{"formula": "tetragonal Ag1 Cu1 F6 K2", "sg": "I4/mmm", "case": "neutral K-site vacancy, 30-atom cell, from the pure elements", "xc": "r2SCAN+D3(BJ)", "defect formation energy [eV]": 5.15}
{"formula": "rhombohedral Hf1 In2 Mg1 O6", "sg": "R3", "case": "neutral Mg-site vacancy, 40-atom cell, from the pure elements", "xc": "optB86b-vdW", "remark": "doubtful: it includes the strain energy of another functional's geometry", "defect formation energy [eV]": 9.61}
{"formula": "At2 Cd1", "case": "neutral At-site vacancy in a sheet, 36-atom cell, At-rich", "xc": "TPSS", "remark": "doubtful: it includes the strain energy of another functional's geometry", "defect formation energy [eV]": 2.21}
{"formula": "trigonal As1 O6 Pb1 Pt1", "sg": "P312", "case": "neutral Li interstitial defect, 27-atom cell, from the pure elements", "xc": "r2SCAN+rVV10", "remark": "doubtful: it includes the strain energy of another functional's geometry", "defect formation energy [eV]": -3.29}
{"formula": "orthorhombic Ga3 V5", "sg": "Fmmm", "case": "neutral vanadium-site vacancy (11-fold site), 32-atom cell, V-rich", "xc": "HSE06", "remark": "doubtful: it includes the strain energy of another functional's geometry", "defect formation energy [eV]": 1.65}
{"formula": "orthorhombic ordered Sc0.25Ga0.25Al0.5N", "sg": "Cmmm", "case": "neutral Al antisite on the Ga site, 32-atom cell, from the pure elements", "xc": "SCAN+rVV10", "remark": "doubtful: it includes the strain energy of another functional's geometry", "defect formation energy [eV]": -2.80}
{"formula": "tetragonal Al1 Hf1 Nb1 O6", "sg": "P42nm", "case": "neutral Nb antisite on the Hf site, 36-atom cell, from the pure elements", "xc": "HSE06", "remark": "doubtful: two programs disagree under PBEsol", "defect formation energy [eV]": 2.76}
{"formula": "cubic Co4 Cu1 Nb1", "sg": "F-43m", "case": "neutral Cu-site vacancy, 24-atom cell, from the pure elements", "xc": "r2SCAN+rVV10", "defect formation energy [eV]": 2.02}
{"formula": "triclinic Ag2 Se1 Te2", "sg": "P-1", "case": "neutral H interstitial defect, 30-atom cell, from the pure elements", "xc": "PET-MAD-S 1.6 (machine-learned potential)", "defect formation energy [eV]": 0.58}
{"formula": "CsTe4", "sg": "P21/c", "case": "neutral Te vacancy (site 2 of 4), 40-atom cell, Cs-rich", "xc": "rev-vdW-DF2", "remark": "doubtful: it includes the strain energy of another functional's geometry", "defect formation energy [eV]": 0.18}
{"formula": "trigonal Co1 Cs2 F1 S2", "sg": "P-3m1", "case": "neutral F interstitial, 24-atom cell, from the pure elements", "xc": "r2SCAN+rVV10", "defect formation energy [eV]": -2.23}
{"formula": "NpSbTe", "sg": "P4/nmm", "case": "neutral Te-on-Sb antisite, 24-atom cell, from the pure elements", "xc": "SevenNet-0 (machine-learned potential)", "defect formation energy [eV]": -0.19}
{"formula": "HfV2Ga4", "sg": "I4/mmm", "case": "neutral Hf vacancy, 28-atom cell, from the pure elements", "xc": "r²SCAN", "defect formation energy [eV]": 2.06}
{"formula": "orthorhombic Br1 I2 K1 Sr1", "sg": "Cmcm", "case": "neutral Sr antisite on the I site, 30-atom cell, from the pure elements", "xc": "vdW-DF2", "remark": "doubtful: it includes the strain energy of another functional's geometry", "defect formation energy [eV]": 5.31}
{"formula": "trigonal Al1 As6 Ga5", "sg": "P31m", "case": "neutral As-site vacancy (site 1 of 3), 36-atom cell, from the pure elements", "xc": "r²SCAN", "defect formation energy [eV]": 3.85}
{"formula": "triclinic B1 H3 Na1", "sg": "P-1", "case": "neutral H-site vacancy (site 3 of 3), 60-atom cell, from the pure elements", "xc": "r²SCAN", "defect formation energy [eV]": 1.79}